Simulation summary

| Formula | Case | Theory | Remark | Log10 of an upper bound on the high-pressure rate constant in s⁻¹ (200 °C) | Log10 of an upper bound on the high-pressure rate constant in s⁻¹ (300 °C) | Log10 of an upper bound on the high-pressure rate constant in s⁻¹ (400 °C) |
|---|---|---|---|---|---|---|
| the gas-phase reaction Si(NMe2)3(NEtMe) → Si(NMe2)2(NEtMe) + NMe2 | - | a collision-limit estimate on CCSD(T)//PBE0-D3(BJ) | not checked against measurements | -25.1 | -17.1 | -11.5 |
| gas-phase reaction [Zn(SMe)2]2 → 2 Zn(SMe)2 | - | a collision-limit estimate on r2SCAN-D4//PBE0-D3(BJ) | not checked against measurements | 4.1 | 6.8 | 8.6 |
| gas-phase reaction PF4 → PF3 + F | - | a collision-limit estimate on ωB97M(2)//PBE0-D3(BJ) | not checked against measurements | -7.8 | -3.5 | -0.5 |
| gas-phase reaction ZnH(iBu) → ZnH + iBu | - | a collision-limit estimate on ωB97M(2)//PBE0-D3(BJ) | not checked against measurements | -14.4 | -8.7 | -4.6 |
| gas-phase reaction Ti(NMe2)(OMe)3 → Ti(NMe2)(OMe)2 + OMe | - | a collision-limit estimate on ωB97M(2)//PBE0-D3(BJ) | not checked against measurements | -25.4 | -17.6 | -12.1 |
| gas-phase reaction Y(hmds)3 → Y(hmds)2 + hmds | hmds: bis(trimethylsilyl)amido | a collision-limit estimate on ωB97M-V//PBE0-D3(BJ) | not checked against measurements; the functionals disagree widely | -33.8 | -23.9 | -16.9 |
| the gas-phase reaction Si(NMe2)2(OiPr)2 → Si(NMe2)(OiPr)2 + NMe2 | - | a collision-limit estimate on CCSD(T)//PBE0-D3(BJ) | not checked against measurements | -26.9 | -18.6 | -12.7 |
| gas-phase reaction GaH3(NH3) → GaH3 + NH3 | - | a collision-limit estimate on ωB97M-V//PBE0-D3(BJ) | not checked against measurements | 7.7 | 9.2 | 10.3 |
| gas-phase reaction SnF2 → SnF + F | - | a collision-limit estimate on ωB97M-V//PBE0-D3(BJ) | not checked against measurements; spin-orbit coupling is treated only roughly | -39.6 | -29.9 | -23.1 |
| gas-phase reaction In(OAc) → In + OAc | - | a collision-limit estimate on PBE0-D3(BJ) | not checked against measurements; spin-orbit coupling is treated only roughly | -28.4 | -20.7 | -15.2 |
| gas-phase reaction WO → W + O | - | a collision-limit estimate on PBE0-D3(BJ) | not checked against measurements; spin-orbit coupling is treated only roughly; a ground state's spin is unsure | -55.0 | -42.6 | -33.9 |
| gas-phase reaction HfCl → Hf + Cl | - | a collision-limit estimate on PBE0-D3(BJ) | not checked against measurements; spin-orbit coupling is treated only roughly | -36.8 | -27.8 | -21.5 |
| the gas-phase reaction SnH2(NHMe2) → SnH2 + HNMe2 | - | a collision-limit estimate on ωB97M-V//PBE0-D3(BJ) | not checked against measurements | 6.2 | 8.2 | 9.5 |
| gas-phase reaction SbMe2(nPr) → SbMe2 + nPr | - | a collision-limit estimate on ωB97M-V//PBE0-D3(BJ) | not checked against measurements | -6.4 | -1.9 | 1.3 |
| gas-phase reaction W(OH)5 → W(OH)4 + OH | - | a collision-limit estimate on PBE0-D3(BJ) | not checked against measurements | -25.9 | -18.2 | -12.9 |
| gas-phase reaction SeCl(hmds) → SeCl + hmds | hmds: bis(trimethylsilyl)amido | a collision-limit estimate on PBE0-D3(BJ) | not checked against measurements | -10.8 | -5.5 | -1.8 |
| the gas-phase reaction ScCl3(OH2) → ScCl3 + H2O | - | a collision-limit estimate on ωB97M(2)//PBE0-D3(BJ) | not checked against measurements | 2.9 | 5.2 | 6.8 |
| gas-phase reaction Co(Me-amd)2 → Co(Me-amd) + Me-amd | Me-amd: N,N'-dimethylacetamidinato | a collision-limit estimate on ωB97M-V//PBE0-D3(BJ) | not checked against measurements; a ground state's spin is unsure | -24.3 | -16.6 | -11.2 |
| gas-phase reaction LaCl2(NEtMe) → LaCl2 + NEtMe | - | a collision-limit estimate on CCSD(T)//PBE0-D3(BJ) | not checked against measurements | -21.6 | -14.4 | -9.4 |
| the gas-phase reaction RuCpCl(CO)2 → RuCp(CO)2 + Cl | - | a collision-limit estimate on ωB97M-V//PBE0-D3(BJ) | not checked against measurements | -19.1 | -12.8 | -8.3 |
| the gas-phase reaction Y(nacnac)3 → Y(nacnac)2 + nacnac | nacnac: N,N'-dimethyl-2,4-pentanediiminato | a collision-limit estimate on ωB97M(2)//PBE0-D3(BJ) | not checked against measurements; the functionals disagree widely | -31.7 | -22.4 | -15.9 |
| gas-phase reaction Zr(OMe)4 → Zr(OMe)3 + OMe | - | a collision-limit estimate on CCSD(T)//PBE0-D3(BJ) | not checked against measurements | -32.2 | -23.0 | -16.5 |
| the gas-phase reaction [AlH2Me]2 → 2 AlH2Me | - | a collision-limit estimate on ωB97M(2)//PBE0-D3(BJ) | not checked against measurements | 2.3 | 5.0 | 6.8 |
| gas-phase reaction Zr(NMe2)3(OPh) → Zr(NMe2)3 + OPh | - | a collision-limit estimate on ωB97M(2)//PBE0-D3(BJ) | not checked against measurements | -28.8 | -20.4 | -14.5 |